- pristine Ru(0001), reaction Ru(tmm)(CO)3 → C7H5O3Ru* + H* (by C-H scission; Ru(tmm)(CO)3 = tricarbonyl(trimethylenemethane)ruthenium) at a full inhibitor layer of HCOOH (bound by HCOOH → CHO2* + ½ H2; 7.6 per nm²), less one molecule per cell,, in-plane cell area 1.57 nm²: r²SCAN+rVV10 (remark: not checked against measurements; the inhibitors move aside, over an unknown barrier) adsorbed-product state energy with respect to the isolated reactants 0.75 eV